DFT results

Compound  Symmetry  Case  Functional  Remark  Substitution energy [eV]
ordered In₀.₂₅Ga₀.₇₅N  P3m1  substitutional Fe on the Ga site (Fe_Ga) (site 3 of 3), substitution level 1/12  r²SCAN  doubtful: it includes the strain energy of another functional's geometry  1.53
TaNbO₅  Pmn2₁  substitutional As on the O site (As_O) (next to 2 Nb and 1 Ta), substitution level 1/20  GGA-PBE  -  6.57